Simulation summary

* Y3NO3 (R-3m): DFT-r2SCAN lowest optical phonon at the zone centre (negative if imaginary) 94.04 cm⁻¹, mean lattice thermal conductivity at 300 K 15.85 W/(m K), lattice thermal conductivity across the c axis at 300 K 14.70 W/(m K), lattice thermal conductivity along the c axis at 300 K 18.16 W/(m K), mean lattice thermal conductivity at 300 K with a single isotope of each element 15.86 W/(m K)
* indium pyrosilicate (C2/m), +2% uniaxial strain along [001]: DFT-PBEsol lowest optical phonon at the zone centre (negative if imaginary) 107.4 cm⁻¹
* AlC4HfTa2 (Pmmm): DFT-PBEsol lowest optical phonon at the zone centre (negative if imaginary) 107.9 cm⁻¹, electron-phonon coupling constant λ 0.495, electrons' mean free path at 300 K 7.463 nm
* ordered In0.25Al0.75Sb (P-43m), at 3 GPa: DFT-r2SCAN lowest optical phonon at the zone centre (negative if imaginary) 47.48 cm⁻¹, mean lattice thermal conductivity at 300 K 20.14 W/(m K), mean lattice thermal conductivity at 300 K with a single isotope of each element 20.33 W/(m K)
* ordered Hf0.25Zr0.75N (Pmmm): PET-MAD-S 1.6 (machine-learned potential) lowest optical phonon at the zone centre (negative if imaginary) 113.0 cm⁻¹
* Hf2S3Se3Zr (P3m1), at 2 GPa: r²SCAN+D3(BJ) lowest optical phonon at the zone centre (negative if imaginary) 24.70 cm⁻¹
* Al3PtSi2Y3 (P-62m): DFT-PBEsol lowest optical phonon at the zone centre (negative if imaginary) 110.0 cm⁻¹, resistivity from phonons at 300 K (in the basal plane) 46.58 μΩ cm, resistivity from phonons at 300 K (along c) 61.60 μΩ cm, electron-phonon coupling constant λ 0.533, electrons' mean free path at 300 K 5.563 nm
* CdAs2O6 (P-31m): DFT-PBEsol lowest optical phonon at the zone centre (negative if imaginary) 133.4 cm⁻¹, mean lattice thermal conductivity at 300 K 10.49 W/(m K), lattice thermal conductivity across the c axis at 300 K 12.94 W/(m K), lattice thermal conductivity along the c axis at 300 K 5.595 W/(m K), mean lattice thermal conductivity at 300 K with a single isotope of each element 10.64 W/(m K)